DFT results

Q: What does r2SCAN+rVV10 give for polar orthorhombic Pca2₁ HfO2 with Al on an Hf site paired with a vacant O site at the 180° domain wall on (100) (same tetragonal distortion in both domains, no polar-layer offset, q = +1, complex at nonpolar parent coordinates (0, 0, 0) and (0.25, -0.25, -0.25), 3-coordinate O site, 51 Å² of DW per complex, DW motion without O leaving its cation tetrahedron) (remark: not checked against measurements; the wall slides freely from some places; the fixed cell favours places midway through a step; depends on the cell's width; uncorrected for its images' field, which can attract the wall)?
A: The maximum cumulative energy rise as the domain wall passes the defect, easier direction is 0.665 eV and the overall activation energy for the domain wall to cross the defect, harder direction is 1.081 eV.

Q: What does HSE06 on r2SCAN+rVV10 geometries give for a substitutional Mg–Hf pair on Al sites at the 180° (11-20) domain wall of wurtzite AlN (armchair-type inversion boundary, defect complex of charge 0 at fractional coordinates (0.333, 0.667, 0) and (-0.333, 0.333, -0.5) of the nonpolar parent phase, one per 107 Å² of wall, flat-wall motion imposed) (remark: not checked against measurements)?
A: The maximum cumulative energy rise as the domain wall passes the defect, easier direction is 2.063 eV, the overall activation energy for the domain wall to cross the defect, harder direction is 2.118 eV and the activation energy for motion of an equal area of pristine domain wall is 2.017 eV.